Si4Ge3C (P-43m), +3% uniaxial strain along [111] by PBE => lattice constant a 5.321 Å, crystal density 3.774 g/cc, average nearest-neighbor distance 2.173 Å, shortest bond length from Si to its first coordination sphere 2.034 Å, longest Si bond length in the first coordination shell 2.078 Å, mean lateral strain ε$_{lat}$ -0.466 %